Simulation summary

isolated neutral H–Cs atom pair, lowest state found, referenced to the free atoms; scalar-relativistic MP2 (remark: not checked against measurements); V(r = 0.25 Å): 736.8 eV; V(r = 0.35 Å): 349.0 eV; V(r = 0.4 Å): 254.0 eV; V(r = 0.45 Å): 190.6 eV; V(r = 0.5 Å): 146.8 eV; V(r = 0.6 Å): 91.14 eV